[r2SCAN] Ni5Cu [P4/mmm], lattice fixed to that of Ni5Ag (remark: without LO-TO splitting): highest zone-center phonon = 247 cm-1
[PBEsol0] Hf2ZrGeO8 [I-4] (remark: without LO-TO splitting): highest zone-center phonon = 792 cm-1